First-principles data

α-tin monosulfide (+1.6% biaxial strain parallel to (001), zero out-of-plane strain) was studied in r²SCAN, where its electron band mass equals 0.29 m₀. When unstrained SnS (Pnma) is measured, the electron mass is 0.45 m_e (density-of-states, approximate).
Within OFR2, C6H9N3S2 (P21) (+1.5% biaxial strain in the (001) plane) is found to have an electron band mass of 2.14 m₀.
Within HSE06+D3, Se₂S (P1) (-2.4% equibiaxial strain in (001)) is found to have an electron band mass of 0.45 m₀.
cristobalite-type germanium dioxide (P4₁2₁2) was studied in HSE, where its electron band mass equals 0.45 m₀.
ordered Sn₀.₅Ge₀.₅Se (Pm) (-1.5% [010] uniaxial strain) was studied in DFT-LDA, where its electron band mass equals 0.34 m₀.
Within r²SCAN, InGa₃Al₃Sb₇ (R3m) is found to have an electron band mass of 0.06 m₀.
Within GGA-PBEsol, ZrTiGe₂O₈ (I-4) (+2.4% equibiaxial strain in (001)) (remark: doubtful) is found to have an electron band mass of 6.88 m₀.
MgCd₅S₂Te₄ (P3m1) was studied in HSE, where its electron band mass equals 0.14 m₀.
copper aluminum ditelluride (P4₂/m) was studied in GGA-PBEsol, where its electron band mass equals 0.45 m₀.
Within GGA-PBEsol, In₂GaAlN₄ (Imm2) (-1% equibiaxial strain in (001)) is found to have an electron band mass of 0.12 m₀.
C₁₈H₁₆S₂ (P2₁/c) (external pressure of 1.5 GPa) was studied in HSE06+D3(BJ), where its electron band mass equals 2.41 m₀.
AsOF (P2₁) (-1% equibiaxial strain in (010)) was studied in PBEsol+D3(BJ), where its electron band mass equals 1.09 m₀.
C2H6Hg2O6Te2 (C2/c) (at 6 GPa) was studied in r2SCAN+D4, where its electron band mass equals 0.66 m₀.
Within HSE06+D3, C₁₃H₁₂N₂O₂ (P-1) (+2.4% biaxial strain parallel to (001), zero out-of-plane strain) is found to have an electron band mass of 7.37 m₀.
Mg₂NaAlSe₄ (I-42m) was studied in r²SCAN, where its electron band mass equals 0.23 m₀.
Within mTASK, 2H delafossite copper aluminum oxide (+2.4% axial strain along [11-20] at fixed cross-section) is found to have an electron band mass of 0.72 m₀.
C₁₀H₆B₂F₄N₄ (C2/m) (external pressure of 6 GPa) was studied in r2SCAN+D3(BJ) (remark: doubtful), where its electron band mass equals 3.69 m₀.
KLiSn₄Cl₁₀ (I422) was studied in r²SCAN (remark: doubtful: the result may have an error that comes from the set-up or the analysis), where its electron band mass equals 0.54 m₀.
Within MS0, PbZn₄S₅ (I-4m2) is found to have an electron band mass of 0.98 m₀.
Li₁₂As₂BiP (Imm2) was studied in AK13, where its electron band mass equals 0.37 m₀.
Within GGA-PBEsol, Na₃AuTe₂ (I4₁32) is found to have an electron band mass of 0.25 m₀.
Within DFT-LDA, magnesium telluride (F-43m) is found to have an electron band mass of 0.16 m₀.
AlHfTaO6 (P42nm) was studied in TM, where its electron band mass equals 1.01 m₀.
Within r²SCAN, magnesium orthogermanate (I4/mmm) is found to have an electron band mass of 0.31 m₀.
spinel zinc gallate (Fd-3m) (+1.6% [001] uniaxial strain) was studied in HSE, where its electron band mass equals 0.27 m₀.
SrPb2Te3 (P-3m1) was studied in r²SCAN, where its electron band mass equals 0.20 m₀.
SrAuO₂ (C2/m) was studied in mBJ (remark: doubtful), where its electron band mass equals 0.71 m₀.
Within GGA-PBEsol, CsRbAgBi (P21/m) is found to have an electron band mass of 0.18 m₀.
Within PBEsol+D3(BJ), CdHg₃Mg₄S₂Se₆ (Cm) (+2% axial strain along [010] at fixed cross-section) is found to have an electron band mass of 0.08 m₀.
Ag3AuHg2O8 (P-1) (-1% uniaxial strain along [100]) was studied in r²SCAN (remark: doubtful), where its electron band mass equals 1.97 m₀.
hexagonal Ge₂Bi₂Te₅ was studied in DFT-LDA, where its electron band mass equals 0.09 m₀.
Within DFT-LDA, MgS (Cmcm) is found to have an electron band mass of 0.47 m₀.